formula & symmetry & functional & result & experimental value \\
\hline
hafnium antimonide (HfSb$_2$) & #63 & r2SCAN+rVV10 & mass per unit volume 9.52 g/cm³; E$_{compound}$ − E$_{competing}$ phases 124 meV/atom; E$_{coh}$ per atom 4.46 eV atom⁻¹; N(E$_F$) 0.34 per eV per atom & - \\
alpha-cristobalite SiO$_2$ & - & r2SCAN+rVV10 & mass per unit volume 2.47 g/cm³; E$_{compound}$ − E$_{competing}$ phases 16 meV/atom; E$_{coh}$ per atom 6.54 eV atom⁻¹ & density = 2.26 g/cm³ (cristobalite, X-ray density, phase in fly ash sintered at 1200 C, X-ray diffraction), cohesive energy = 6.377 eV per atom (α-cristobalite, 0 K) \\
BiO(AsO$_4$) & #15 & r2SCAN+rVV10 & mass per unit volume 5.95 g/cm³; E$_{compound}$ − E$_{competing}$ phases 226 meV/atom; E$_{coh}$ per atom 3.91 eV atom⁻¹ & - \\
Ca2PaN3 & C2/c & r2SCAN & mass per unit volume 6.43 g/cm³; E$_{compound}$ − E$_{competing}$ phases 8 meV/atom; E$_{coh}$ per atom 5.82 eV atom⁻¹ & - \\
WMoO6 & P-6 & r2SCAN+U & mass per unit volume 5.07 g/cm³; E$_{compound}$ − E$_{competing}$ phases 91 meV/atom & - \\
V$_6$Mo$_5$Ru intermetallic & #71 & r2SCAN & mass per unit volume 8.69 g/cm³; E$_{compound}$ − E$_{competing}$ phases -1 meV/atom; E$_{coh}$ per atom 5.41 eV atom⁻¹; N(E$_F$) 0.55 per eV per atom & - \\
Sr$_6$Mg$_2$Sb$_2$Te$_5$ & #166 & r2SCAN+rVV10 & mass per unit volume 4.62 g/cm³; E$_{compound}$ − E$_{competing}$ phases 31 meV/atom; E$_{coh}$ per atom 3.87 eV atom⁻¹ & - \\
tantalum aluminum carbide (Ta$_3$Al$_3$C) & #227 & r2SCAN & mass per unit volume 10.45 g/cm³; E$_{compound}$ − E$_{competing}$ phases 49 meV/atom; E$_{coh}$ per atom 6.50 eV atom⁻¹; N(E$_F$) 0.39 per eV per atom & - \\
NaSrInO3 & C2/m & r2SCAN & mass per unit volume 5.52 g/cm³; E$_{compound}$ − E$_{competing}$ phases 43 meV/atom; E$_{coh}$ per atom 4.49 eV atom⁻¹ & - \\
Sc$_2$Te$_2$Se & #15 & r2SCAN+rVV10 & mass per unit volume 5.02 g/cm³; E$_{compound}$ − E$_{competing}$ phases 53 meV/atom; E$_{coh}$ per atom 4.77 eV atom⁻¹ & - \\
tungsten silicide (WSi) & #129 & r2SCAN & mass per unit volume 12.58 g/cm³; E$_{compound}$ − E$_{competing}$ phases 6 meV/atom; E$_{coh}$ per atom 6.55 eV atom⁻¹; N(E$_F$) 0.19 per eV per atom & - \\
BeZnGa2As2Te2 & P2221 & r2SCAN & mass per unit volume 5.31 g/cm³; E$_{compound}$ − E$_{competing}$ phases 40 meV/atom; E$_{coh}$ per atom 3.09 eV atom⁻¹ & - \\
sodium calcium silver telluride (NaCa$_4$Ag$_2$Te$_6$) & #164 & r2SCAN & mass per unit volume 4.82 g/cm³; E$_{compound}$ − E$_{competing}$ phases 74 meV/atom; E$_{coh}$ per atom 3.49 eV atom⁻¹; N(E$_F$) 0.42 per eV per atom & - \\
Sb4Te & R-3m & r2SCAN+D4 & mass per unit volume 6.66 g/cm³; E$_{compound}$ − E$_{competing}$ phases 51 meV/atom; N(E$_F$) 0.32 per eV per atom & - \\
barium hafnium oxide (Ba$_8$Hf$_6$O$_{19}$) & #123 & r2SCAN & mass per unit volume 7.69 g/cm³; E$_{compound}$ − E$_{competing}$ phases 14 meV/atom; E$_{coh}$ per atom 6.77 eV atom⁻¹; N(E$_F$) 0.03 per eV per atom & - \\
titanium cobalt arsenide (TiCoAs) & #189 & r2SCAN & mass per unit volume 7.49 g/cm³; E$_{compound}$ − E$_{competing}$ phases 140 meV/atom; E$_{coh}$ per atom 4.81 eV atom⁻¹; N(E$_F$) 0.44 per eV per atom & - \\
barium tantalum oxide (Ba$_3$Ta$_4$O$_{12}$) & #229 & r2SCAN & mass per unit volume 8.33 g/cm³; E$_{compound}$ − E$_{competing}$ phases 26 meV/atom; E$_{coh}$ per atom 7.00 eV atom⁻¹; N(E$_F$) 0.18 per eV per atom & - \\
YZrGe2 & P21/m & r2SCAN+rVV10 & mass per unit volume 6.60 g/cm³; E$_{compound}$ − E$_{competing}$ phases 18 meV/atom; E$_{coh}$ per atom 5.55 eV atom⁻¹; N(E$_F$) 0.34 per eV per atom & - \\
RhPSe & #198 & r2SCAN+rVV10 & mass per unit volume 7.21 g/cm³; E$_{compound}$ − E$_{competing}$ phases 19 meV/atom; E$_{coh}$ per atom 4.78 eV atom⁻¹ & density = 7.26 g/cm³ (pyrite type, 298 K, ordered, X-ray density) \\
strontium magnesium nickel oxide (SrMg$_{11}$Ni$_{24}$O$_{36}$) & #65 & r2SCAN+U & mass per unit volume 5.75 g/cm³ & - \\
Ta5W5Au4 & Cmmm & r2SCAN & mass per unit volume 18.37 g/cm³; E$_{coh}$ per atom 6.74 eV atom⁻¹; N(E$_F$) 0.495 per eV per atom & - \\
lanthanum niobium carbide (LaNbC$_2$) & #62 & r2SCAN & mass per unit volume 6.73 g/cm³; E$_{compound}$ − E$_{competing}$ phases 99 meV/atom; E$_{coh}$ per atom 6.77 eV atom⁻¹; N(E$_F$) 0.17 per eV per atom & - \\
erbium bismuth sulfide (ErBiS$_3$) & #62 & r2SCAN+rVV10 & mass per unit volume 6.93 g/cm³ & - \\
SbO(AsO$_4$) & #14 & r2SCAN+rVV10 & mass per unit volume 5.09 g/cm³; E$_{compound}$ − E$_{competing}$ phases 17 meV/atom; E$_{coh}$ per atom 4.29 eV atom⁻¹ & - \\
sodium strontium ruthenium silicide (NaSr$_2$Ru$_2$Si$_2$) & #139 & r2SCAN & mass per unit volume 4.17 g/cm³; E$_{compound}$ − E$_{competing}$ phases -7 meV/atom; E$_{coh}$ per atom 4.36 eV atom⁻¹; N(E$_F$) 0.59 per eV per atom & - \\
Pb$_5$Sn$_5$Se$_9$S & #8 & vdW-DF3-opt2 & mass per unit volume 7.15 g/cm³ & - \\
Ta4V3B4C4 & Immm & PBEsol & mass per unit volume 10.94 g/cm³; E$_{compound}$ − E$_{competing}$ phases -19 meV/atom; N(E$_F$) 0.19 per eV per atom & - \\
lithium nickel vanadium oxide (LiNiVO$_4$) & #91 & r2SCAN+rVV10 & mass per unit volume 4.45 g/cm³; E$_{compound}$ − E$_{competing}$ phases -15 meV/atom; E$_{coh}$ per atom 5.50 eV atom⁻¹ & LiNiVO4 (spinel, Fd-3m): density = 4.328 g/cm³ (X-ray density) \\
HfMnHg intermetallic & #129 & r2SCAN & mass per unit volume 12.73 g/cm³; E$_{coh}$ per atom 3.42 eV atom⁻¹; N(E$_F$) 0.418 per eV per atom & - \\
cesium lithium magnesium telluride (CsLiMg$_2$Te$_3$) & #17 & r2SCAN+rVV10 & mass per unit volume 4.05 g/cm³; E$_{compound}$ − E$_{competing}$ phases 58 meV/atom; E$_{coh}$ per atom 3.08 eV atom⁻¹ & - \\
blue gold (AuIn$_2$) & - & PBEsol & mass per unit volume 10.13 g/cm³; E$_{compound}$ − E$_{competing}$ phases -53 meV/atom; N(E$_F$) 0.34 per eV per atom & density = 10.3 g/cm³ \\
Sr$_5$In intermetallic & #62 & r2SCAN & mass per unit volume 3.09 g/cm³; E$_{compound}$ − E$_{competing}$ phases 19 meV/atom; E$_{coh}$ per atom 2.11 eV atom⁻¹; N(E$_F$) 0.57 per eV per atom & - \\